With r2SCAN, we obtain for a Si dangling bond (backed by two Si and one O) with added F near the interface of HfSiO4 on Si(001) (0.7 Å into the Si from interface 1, the upper (001) face of Si against HfSiO4) (remark: one site in one model; shallow levels aren't counted; a lower structure may be missing) a thermodynamically stable charge state across the entire band gap of Si of 0.00 e. With HISS, we obtain for interstitial O near the interface of nitrided SiO2 on Si(110) (9.4 Å into the Si from interface 2, bonded to 2 Si at charge 0) (remark: one site in one model; shallow levels aren't counted) a thermodynamically stable charge state across the entire band gap of Si of 0.00 e. Calculations on interstitial O near the Si(001)/HfO₂ interface (0.9 Å inside the Si at interface 2, the lower (001) face against HfO₂, bonds to 2 Si in the 0 charge state and to 2 Si in the -2 charge state) with HSE06 (remark: one site in one model; shallow levels aren't counted) yield a thermodynamically stable charge state across the entire band gap of Si of 0.00 e. Calculations on interstitial H near the Si(111)/Si₃N₄ interface (interface 1, 2.4 Å deep in Si, 1 bonded Si neighbours when charged +1, 1 when charged -1) with r2SCAN (remark: one site in one model; shallow levels aren't counted) yield a thermodynamically stable charge state across the entire band gap of Si of 1 e. With r2SCAN, we obtain for As substituting for the Si of a Si dangling bond back-bonded to two N and one O, near the Si₂N₂O/Si(001) interface (3.4 Å from interface 2 on the amorphous Si₂N₂O side) (remark: one site in one model; shallow levels aren't counted) a thermodynamically stable charge state across the entire band gap of Si of 0.00 e. Calculations on a regular Si-Si bond with added H and OH near the interface of Si4O5N2 on Si(001) (0.1 Å into the amorphous Si4O5N2 from interface 2) with HISS (remark: one site in one model; shallow levels aren't counted; a lower structure may be missing; its depth differs with its charge) yield a thermodynamically stable charge state across the entire band gap of Si of 0.00 e.